First-principles data

Cu2LaGeSi (I4mm, #107), point defect In(Si), 1 in 5 by DFT-HSE06 => substitution energy 0.76 eV
PdNb2Te6, Ir substituting for Nb in a sheet, 1 in 6 by rev-vdW-DF2 (remark: doubtful: it includes the strain energy of another functional's geometry) => substitution energy 2.00 eV